r2SCAN run on In-Ga-Zn oxide (amorphous, 1:3:6 metal atomic ratio), O atom (bonded to 2 Ga and 1 Zn; 3.10 Å from the defect) at interstitial H (charge -1; as H on metal; nearest metals Zn at 1.6 Å, Ga at 2.4 Å, Zn at 2.8 Å, Zn at 2.9 Å and Zn at 3.0 Å) (remark: not checked against measurements; a learned potential made the glass; usually not the lowest form at this charge; without the cell's charged background, about 0.2 eV higher per unit of positive charge; with the core hole its sign may differ) finished: initial-state O 1s binding energy relative to the average for oxygen in the defect-free film = 0.17 eV, initial-state O 1s core-level binding energy shift relative to the same atom in the defect-free structure = 0.10 eV